HSE06@PBE predicts that ordered Mg0.5Zn0.5SnO3 (space group R3) (+3% isotropic strain within the (11-20) plane) has a computed energy band gap of 3.30 eV.